Computed values

[r2SCAN+rVV10] MgGe3Br8 (R-3m): nearest neighbours (Mg–Br) = 2.69 Å, nearest neighbours (Ge–Br) = 2.80 Å
[r2SCAN+rVV10] monoclinic C6H14Bi2I8N2O4S2 (P21, monoclinic): nearest neighbours (H–O) = 1.01 Å, nearest neighbours (N–H) = 1.03 Å, nearest neighbours (H–C) = 1.09 Å, nearest neighbours (C–O) = 1.22 Å, nearest neighbours (C–S) = 1.82 Å, nearest neighbours (H–I) = 2.53 Å
[r2SCAN+U] MnSb3(PO4)6 (P1): nearest neighbours (P–O) = 1.48 Å, nearest neighbours (Mn–O) = 1.93 Å, nearest neighbours (Sb–O) = 1.93 Å
[DFT (r2SCAN)] orthorhombic ZrFe2GeC (Cmcm, orthorhombic): nearest neighbours (Fe–C) = 1.80 Å, nearest neighbours (Fe–Ge) = 2.37 Å, nearest neighbours (Zr–C) = 2.49 Å
[r2SCAN+rVV10] trigonal La2PdPtSb2 (P3m1, trigonal): nearest neighbours (Pd–Sb) = 2.66 Å, nearest neighbours (Pt–Sb) = 2.66 Å, nearest neighbours (La–Pt) = 3.24 Å, nearest neighbours (La–Pd) = 3.25 Å
[DFT (r2SCAN)] cubic Mn3Ni20P6 (Fm-3m, cubic): nearest neighbours (Ni–P) = 2.15 Å, nearest neighbours (Mn–Ni) = 2.52 Å
[DFT (r2SCAN)] Fe8Si (I4/mmm): nearest neighbours (Fe–Fe) = 2.40 Å, nearest neighbours (Fe–Si) = 2.41 Å
[DFT (r2SCAN)] trigonal BaZn2P2 (P-3m1, trigonal): nearest neighbours (Zn–P) = 2.48 Å, nearest neighbours (Ba–P) = 3.21 Å
[r2SCAN+rVV10] AuSbSe (Pca21): nearest neighbours (Au–Se) = 2.58 Å, nearest neighbours (Sb–Se) = 2.60 Å
[DFT (r2SCAN)] hexagonal MgPt2B (P6222, hexagonal): nearest neighbours (Pt–B) = 2.04 Å, nearest neighbours (Mg–B) = 2.90 Å
[DFT (r2SCAN)] hexagonal Y3Mg3IrCuZn (P-6, hexagonal): nearest neighbours (Mg–Cu) = 2.69 Å, nearest neighbours (Mg–Zn) = 2.90 Å, nearest neighbours (Y–Ir) = 2.90 Å
[DFT (r2SCAN)] Rb4K2In2O5 (C2/m): nearest neighbours (In–O) = 2.08 Å, nearest neighbours (K–O) = 2.64 Å, nearest neighbours (Rb–O) = 2.78 Å